DFT results

r2SCAN+rVV10 with HSE06 band edges gives CuMnAs(100) on top of SrZn$_2$As$_2$(0001) (remark: this method failed a lab check: a barrier's change between two metals on one substrate) an electron barrier of 0.603 eV and a hole barrier of 0.484 eV.

r2SCAN with HSE06 band edges predicts that EuSi2 on AlAs(110) (remark: this method failed a lab check: a barrier's change between two contacts on one III–V crystal; this method failed a lab check: a barrier's change between two nitrides or other such compounds on Si or Ge) has an electron barrier of 0.808 eV and a hole barrier of 1.19 eV.

r2SCAN with HSE06 band edges predicts that a TiC contact on InGaP$_2$(110) (remark: this method failed a lab check: a barrier's change between two contacts on one III–V crystal; this method failed a lab check: a barrier's change between two nitrides or other such compounds on Si or Ge) has an electron barrier of 0.777 eV and a hole barrier of 0.956 eV.

r2SCAN+rVV10 with HSE06 band edges gives a HfN(100) contact to single-layer SnS$_2$ (remark: the sheet didn't stay whole; this method failed a lab check: a barrier's change between two contacts, against spectra) an electron barrier of 0.267 eV and a hole barrier of 2.20 eV.

r2SCAN+rVV10 with HSE06 band edges gives Y$_4$C$_5$(100) on top of MoO$_3$(100) (remark: this method failed a lab check: a barrier's change between two metals on one substrate) an electron barrier of 0.233 eV and a hole barrier of 2.97 eV.

r2SCAN+rVV10 with HSE06 band edges gives Ta(100) on top of BaGeO$_3$(001) (remark: this method failed a lab check: a barrier's change between two metals on one substrate) an electron barrier of 0.0291 eV and a hole barrier of 5.48 eV.

r2SCAN+rVV10 with HSE06 band edges predicts that Cmcm ScGe2(010) on P63mc MgTe(11-20) (remark: this method failed a lab check: a barrier's change between two metals on one substrate) has an electron barrier of 1.41 eV and a hole barrier of 1.70 eV.

r2SCAN with HSE06 band edges gives a Li contact on InAs(110) (remark: this method failed a lab check: a barrier's change between two contacts on one III–V crystal; this method failed a lab check: a barrier's change between two nitrides or other such compounds on Si or Ge) an electron barrier of -1.05 eV and a hole barrier of 1.30 eV.

r2SCAN+rVV10 with HSE06 band edges predicts that TaSi$_2$(10$\bar{1}$0) on top of Ca$_3$SnO(110) (remark: this method failed a lab check: a barrier's change between two metals on one substrate) has an electron barrier of 0.667 eV and a hole barrier of -0.427 eV.

r2SCAN+rVV10 with HSE06 band edges gives K(111) on top of Na$_3$As(0001) (remark: this method failed a lab check: a barrier's change between two metals on one substrate) an electron barrier of -0.365 eV and a hole barrier of 1.08 eV.

r2SCAN+rVV10 with HSE06 band edges gives P63/mcm Ti5Si3(10-10) on I-43d Bi4Si3O12(110) (remark: this method failed a lab check: a barrier's change between two metals on one substrate) an electron barrier of 1.96 eV and a hole barrier of 2.87 eV.

r2SCAN+rVV10 with HSE06 band edges gives body-centered cubic W(100) on top of Sr$_4$P$_2$O(001) (remark: this method failed a lab check: a barrier's change between two metals on one substrate) an electron barrier of -0.0656 eV and a hole barrier of 1.97 eV.

r2SCAN+rVV10 with HSE06 band edges gives Fm-3m Au(111) on P63mc PbI2(0001) (remark: this method failed a lab check: a barrier's change between two metals on one substrate) an electron barrier of 0.0708 eV and a hole barrier of 2.13 eV.

r2SCAN+rVV10 with HSE06 band edges predicts that Ta(110) on top of GeSe(100), lattice match 2 (remark: this method failed a lab check: a barrier's change between two metals on one substrate) has an electron barrier of 0.0531 eV and a hole barrier of 1.28 eV.

r2SCAN+rVV10 with HSE06 band edges gives Al(111) on top of Mg$_4$Nb$_2$O$_9$(0001) (remark: this method failed a lab check: a barrier's change between two metals on one substrate) an electron barrier of 1.81 eV and a hole barrier of 3.43 eV.

r2SCAN+rVV10 with HSE06 band edges predicts that HfC(100) on top of cubic CuI(100), lattice match 2 (remark: this method failed a lab check: a barrier's change between two metals on one substrate) has an electron barrier of 1.93 eV and a hole barrier of 0.623 eV.